Computed values

crystal	space group	theory	result
MgAl2	Cmmm	r2SCAN meta-GGA	lattice parameter a 4.146 Å; lattice parameter b 12.46 Å; unit cell dimension c 4.126 Å
MgCd4HgS6	Cm	AM05	atomic volume 25.0 Å³/atom